Computed values

InGa5AsSb5 in P3m1, -1.2% uniaxial strain along [0001]
functional: DFT (PBEsol)
volume: 28.3 Å³/atom

Hg3Zn2STe4 in R3m
functional: PET-OMAD-S (machine-learned potential)
volume: 30.1 Å³/atom

HfFe4Al8 in I4/mmm, at 5 GPa
functional: r2SCAN+rVV10
volume: 13.4 Å³/atom

YFeB in P4/nmm, +1% biaxial strain in the (001) plane
functional: MACE-MPA-0 (machine-learned potential)
volume: 16.3 Å³/atom